First-principles data

Calculations on LaAlO3 [Imma] (at 4 GPa) with PBE+D3 (remark: doubtful) yield a hole mass (harmonic mean over directions) of 1.583 m_e.

With DFT (LDA), we obtain for As2 Ga3 P1 [P3m1, No. 156] a hole mass (harmonic mean over directions) of 0.129 m_e.

Calculations on yttrium niobate (YNbO4) [P-42_1m, No. 113] with PW91 yield a hole mass (harmonic mean over directions) of 2.401 m_e.

With rev-vdW-DF2, we obtain for ordered GeS0.125Se0.875 [Pm, No. 6] (remark: doubtful) a hole mass (harmonic mean over directions) of 0.380 m_e.

With DFT-PBE, we obtain for InBN2 [P3m1] a hole mass (harmonic mean over directions) of 0.398 m_e.

With DFT-PBE, we obtain for hexagonal lanthana [P-3m1, No. 164] (ε_biax = +1.5% in the (0001) plane) a hole mass (harmonic mean over directions) of 1.736 m_e.

Calculations on magnesium fluorosilicate (MgSiF6) [P4/mmm, No. 123] with DFT-PBEsol yield a hole mass (harmonic mean over directions) of 2.456 m_e.

Calculations on Sb1 Sc1 Se1 Te2 [P2_1/m, No. 11] with PBE+D3(BJ) yield a hole mass (harmonic mean over directions) of 0.361 m_e.

With WC, we obtain for Ca1 H4 Rb2 [I4/mmm, No. 139] (ε_biax = -2% in the (110) plane) a hole mass (harmonic mean over directions) of 1.276 m_e, an energy relative to the unstrained cell of 2.252 meV/atom and a mean in-plane stress, positive in tension of -0.912 GPa.

Calculations on wurtzite mercuric sulfide with mBJ yield a hole mass (harmonic mean over directions) of 0.259 m_e.

With DFT-PBEsol, we obtain for ordered Cd0.5Zn0.5WO4 [P2, No. 3] (+2.4% uniaxial deformation along [100]) (remark: doubtful) a hole mass (harmonic mean over directions) of 1.043 m_e.

With DFT-PBEsol, we obtain for antifluorite sodium telluride a hole mass (harmonic mean over directions) of 0.617 m_e.

With DFT-r2SCAN, we obtain for B1 In5 N6 [R3, No. 146] a hole mass (harmonic mean over directions) of 0.751 m_e.

Calculations on Hf2 S6 Zr1 [R-3, No. 148] (ε_biax = +0.75% in the (0001) plane) with DFT-PBE yield a hole mass (harmonic mean over directions) of 0.676 m_e.

Calculations on ordered Zr0.25Ti0.75O2 [P2, No. 3] (+1.6% [001] uniaxial strain, lateral dimensions fixed) with SCAN yield a hole mass (harmonic mean over directions) of 2.010 m_e.

With DFT-PBE, we obtain for ordered W0.25Mo0.75Se0.5Te1.5 [Imm2, No. 44] (+2.25% shear deformation between [001] and [100]) (remark: doubtful) a hole mass (harmonic mean over directions) of 0.747 m_e.

With DFT-PBE, we obtain for Bi1 Ga1 O4 [P3_121, No. 152] (remark: doubtful) a hole mass (harmonic mean over directions) of 5.080 m_e.

Calculations on F3 Li1 V1 [R-3, No. 148] (under biaxial strain of +1% in the (0001) plane, other dimensions fixed) with DFT-PBEsol (remark: doubtful) yield a hole mass (harmonic mean over directions) of 6.232 m_e.

With DFT (LDA), we obtain for ordered CuIn0.5Al0.5O2 [P2/m, No. 10] a hole mass (harmonic mean over directions) of 1.090 m_e.

With DFT (LDA), we obtain for scandium aluminate (ScAlO3) [R32, No. 155] (remark: doubtful) a hole mass (harmonic mean over directions) of 1.764 m_e.

Calculations on ordered Sc0.5In0.5N [C2/m, No. 12] (ε_biax = +1.6% in the (001) plane) with r2SCAN+rVV10 yield a hole mass (harmonic mean over directions) of 0.566 m_e.

Calculations on Ge1 O6 Si2 [C2, No. 5] (+1.2% uniaxial deformation along [001]) with DFT-PBE (remark: doubtful) yield a hole mass (harmonic mean over directions) of 3.431 m_e.

With rev-vdW-DF2, we obtain for O6 Pb3 Se1 [Cmcm, No. 63] (remark: doubtful) a hole mass (harmonic mean over directions) of 2.906 m_e.

With DFT-r2SCAN, we obtain for ordered Ga0.5Al0.5Sb0.25As0.75 [Cm, No. 8] a hole mass (harmonic mean over directions) of 0.144 m_e.

Calculations on tetragonal PTO [P4mm, No. 99] (ε_biax = -3.6% in the (110) plane) with vdW-DF-cx yield a hole mass (harmonic mean over directions) of 0.512 m_e.

With DFT-r2SCAN, we obtain for a two-dimensional (2D) nanosheet of germanium monoselenide (GeSe) a hole mass (harmonic mean over directions) of 0.185 m_e.

Calculations on CsCl-type cesium auride (+1.2% uniaxial deformation along [001]) with DFT-PBE yield a hole mass (harmonic mean over directions) of 0.235 m_e, an energy relative to the unstrained cell of 0.300 meV/atom and a uniaxial stress, positive in tension of 0.192 GPa.

Calculations on ordered W0.5Mo0.5S2 [P-6m2, No. 187] (ε_biax = +2.4% in the (0001) plane) with PBE+D3(BJ) yield a hole mass (harmonic mean over directions) of 0.591 m_e, an energy relative to the unstrained cell of 16.99 meV/atom and a mean in-plane stress, positive in tension of 6.460 GPa.

With DFT-PBE, we obtain for In3 N7 Sc4 [C2/m, No. 12] (+2% uniaxial deformation along [010]) a hole mass (harmonic mean over directions) of 0.466 m_e, an energy relative to the unstrained cell of 3.217 meV/atom and a uniaxial stress, positive in tension of 4.107 GPa.

Calculations on Y2ScGaN4 [R-3m] with DFT-r2SCAN yield a hole mass (harmonic mean over directions) of 0.595 m_e.

With GLLB-SC, we obtain for Hg2ZnTe3 [C2] (+2% biaxial strain in the (001) plane) a hole mass (harmonic mean over directions) of 0.487 m_e.

With DFT (LDA), we obtain for Al2 La1 O6 Y1 [I-42m, No. 121] a hole mass (harmonic mean over directions) of 1.080 m_e.